DFT results

Formula & Space group & System & Theory & Substitution energy E_sub [eV] \\
\hline
HfZr2CN2 & P-3m1, #164 & B_C, 1 in every 4 substituted & PET-MAD-S 1.6 (machine-learned potential) & 0.95 \\